Sc2Zr2Si3GeAs4 [Fmm2]
functional: DFT-LDA
remark: doubtful: it includes the strain energy of another functional's geometry
ΔE_mix vs. P4mm ScZrGe2As2 and P4mm ScZrSi2As2: 3.003 meV per atom